First-principles data

thermal ALD growth of Ir on Ir(111) from alternating pulses of [Ir(Me-amd)(CO)₂] and CH₃CH(CH₃)OH, doses: 10 Pa for 2 s then 100 Pa for 10 s, with 5 s purges, Me-amd: N,N'-dimethylacetamidinate by a mean-field microkinetic model on optB88-vdW//rev-vdW-DF2 (worse than guessing on published processes) (remark: this model missed its lab check; the model has no sink for the precursor's carbon, so any that stays limits growth; unlimited, CVD-like growth from an endless supply of gas, with solid C favoured; not yet steady) -> net Ir GPC at 200 °C 0.51 atoms/nm²